DFT results

Crystal; Case; Method; Remark; Lowest-formation-energy charge state with the Fermi level at the valence band edge of amorphous HfO2 [e]; Stable charge state at the CBM of amorphous HfO2 [e]
V_O + H near the interface of a-HfO2 on a-SiO2; 5.5 Å into the amorphous HfO2 from interface 1; DFT-HSE06; "one site in one model; shallow levels aren't counted; the passivant doesn't stay bonded at the defect"; 3; 1
V_O + F near the interface of a-HfO2 on a-Al2O3; 1.9 Å into the amorphous HfO2 from interface 1; TASK; "one site in one model; shallow levels aren't counted; a nearby site is lower; a lower state of another sort isn't counted"; 1; -1